Within r²SCAN+rVV10, non-crystalline Hf–Ba–O (30.8 at.% Hf, 3.8 at.% Ba and 65.4 at.% O) (remark: a learned potential made the glass) is found to have a ρ of 8.736 g/cc, an elastic modulus of 129 GPa, an average cation coordination of 6.44, a bond length (mean) of 2.196 Å and a formation energy per atom of -3.70 eV atom⁻¹.
Within r²SCAN+rVV10, non-crystalline AsSbTe (atomic ratio As:Sb:Te = 22:38:40) (remark: a learned potential made the glass) is found to have a ρ of 5.813 g/cc, an elastic modulus of 22.8 GPa, a mean coordination number ⟨r⟩ of 2.78, a bond length (mean) of 2.802 Å and a formation energy per atom of 0.0539 eV atom⁻¹.
Within r2SCAN, non-crystalline Si–Y–O–N (31.4 at.% Si, 3.9 at.% Y, 57 at.% O and 7.8 at.% N) (remark: a learned potential made the glass) is found to have a formation energy per atom of -2.719 eV atom⁻¹.
Within r²SCAN with HSE06's shift, amorphous Hf91Zr9 oxide (remark: a learned potential made the glass) is found to have a computed E_Tauc of 5.38 eV and a RI at 633 nm of 2.105.